* F monomer on Os(0001): r²SCAN+rVV10 adatom–Os bond length (shortest) at the lowest-barrier diffusion transition state 2.05 Å, height above the topmost atom of the clean surface at the saddle point of the lowest-barrier hop 1.80 Å, q_Bader(TS), lowest-barrier hop -0.65 e, abs(μ_spin) on the adatom (Hirshfeld, easiest-hop saddle) 0.00 μB